Task: estimate the HSE06+BSE result for rhombohedral B₂CaO₆Si [R-3, no. 148] (ε_biax = -1% in the (11-20) plane).
Answer: binding energy of the lowest Q = 0 exciton 1.327 eV, E_opt (first bright exciton) 7.017 eV and refractive index at 589 nm including excitonic effects 1.789

Q: What does HSE06+BSE give for ScTl2InCl6 [R3]?
A: The binding energy of the lowest Q = 0 exciton is 0.547 eV, the E_opt (first bright exciton) is 3.193 eV and the refractive index at 589 nm including excitonic effects is 2.333.

Experiment gives unstrained CKN (cubic, Fm-3m) a refractive index of 1.41 (at 589 nm).
Task: estimate the HSE06+BSE result for orthorhombic CKN [Pmmn, no. 59] (shear strain of +2.25% between the [001] and [100] directions).
Answer: binding energy of the lowest Q = 0 exciton 3.264 eV, E_opt (first bright exciton) 3.873 eV and refractive index at 589 nm including excitonic effects 1.554

Q: What does HSE06+BSE give for hexagonal Be₃N₂ [P6₃/mmc, no. 194] (ε_biax = +2.4% in the (0001) plane)?
A: The binding energy of the lowest Q = 0 exciton is 0.322 eV, the E_opt (first bright exciton) is 5.587 eV and the refractive index at 589 nm including excitonic effects is 2.234.